With rev-vdW-DF2, we obtain for the band of the Ru-C stretch of CH bonded to two C and Ru (the higher in wavenumber of 2 such; one mode per cell) at the reacting site after the step Si-H* + RuCp2 → Si-Ru(C5H5)* + CpH on 2×1-reconstructed (100) face of silicon with one hydrogen atom chemisorbed on every dimer atom (1.2 nm² surface cell) (remark: not checked against measurements; the product may have lower forms) an infrared intensity (per cell, field normal to the surface) of 0.0 km/mol.
With PBEsol, we obtain for the band of the O-H stretch of weakly hydrogen-bonded OH bonded to Si (2 modes per cell) at the reacting site before the step O-H* + HfBr4 → O-HfBr3* + HBr on α-cristobalite SiO2(101) surface with 4.9 single silanol groups per nm² (1.6 nm² surface cell) (remark: not checked against measurements; rough, from few k-points) an infrared intensity (per cell, summed over both in-plane directions) of 1100 km/mol.
Calculations on the band of the wag of NH2 bonded to Hf and Si (mixed with the twist of NH2 bonded to Hf and Si; the higher in wavenumber of 2 such; one mode per cell) at the reacting site after the step N-HfCl3* + NH3 → N-HfCl2(NH2)* + HCl (earlier: HfCl4 binds at N-H and loses Cl as HCl) on β-Si3N4(0001) functionalized with NH2 at 6.0/nm² and NH at 6.0/nm² (1.5 nm² surface cell) with rev-vdW-DF2 (remark: not checked against measurements; the product may have lower forms) yield an infrared intensity (per cell, field normal to the surface) of 15 km/mol.
With PBEsol, we obtain for the band of the bend of GeH bonded to three Ge (2 modes per cell) at the reacting site after the step O-H* + MoO2Cl2 → O-MoO2Cl* + HCl on Ge(100)-(2×1), with one OH and one H on each dimer, and every OH on the same side of the row (1.3 nm² cell) (remark: not checked against measurements; the product may have lower forms; rough, from few k-points) an infrared intensity (per cell, summed over both in-plane directions) of 930 km/mol.
With PBEsol, we obtain for the band of the bend of OH bonded to two Hf (the 3rd highest in wavenumber of 5 such; one mode per cell) at the reacting site after the step O-H* + HfCl4 → O-HfCl3* + HCl on hydroxylated (-111) face of monoclinic-phase HfO2 with singly coordinated OH at 2.3 nm⁻² and bridging OH at 2.3 nm⁻² (1.3 nm² surface cell) (remark: not checked against measurements; the product may have lower forms) an infrared intensity (per cell, field normal to the surface) of 67 km/mol.
With r²SCAN+rVV10, we obtain for the band of the symmetric C-H stretch of CH3 bonded to Si (one mode per cell) at the reacting site before the step Cl* + SiMe3* → SiMe3Cl (earlier: SiMe3Cl dissociates at its bond to Cl) on bare Ru(0001) (1.0 nm² cell) (remark: not checked against measurements) an infrared intensity (per cell, field normal to the surface) of 6.1 km/mol.
Calculations on the band of the N-C stretch of CH3 bonded to N (the 3rd highest in wavenumber of 3 such; 2 modes per cell) at the reacting site after the step N-H* + Hf(NEtMe)4 → N-Hf(NEtMe)3* + HNEtMe on AlN(10-10), with one NH2 on each top Al and one H on each top N (0.9 nm² cell) with rev-vdW-DF2 (remark: not checked against measurements; the product may have lower forms) yield an infrared intensity (per cell, field normal to the surface) of 5.0 km/mol.
Calculations on the band of the O-H stretch of weakly hydrogen-bonded OH bonded to two Al (3 modes per cell) at the reacting site after the step O-H* + MoCl5 → O-MoCl4* + HCl on hydroxylated α-Al2O3(0001) surface with 15.3 bridging OH groups per nm² (1.4 nm² surface cell) with rev-vdW-DF2 (remark: not checked against measurements; the product may have lower forms) yield an infrared intensity (per cell, field normal to the surface) of 270 km/mol.